{"formula": "Cs2Co3S4 (cesium cobalt sulfide)", "sg": "Ibam", "xc": "r2SCAN shifted to the HSE06 gap", "refractive index at long wavelengths": 2.19, "electronic permittivity": 4.79, "refractive index at 589 nm": 2.32, "birefringence at long wavelengths": 0.239, "birefringence at 589 nm": 0.336, "Abbe number": 9.3}
{"formula": "Sr2TiTaO6 (strontium titanium tantalum oxide)", "sg": "P-1", "xc": "r2SCAN+U", "volume [Å³/atom]": 12.7}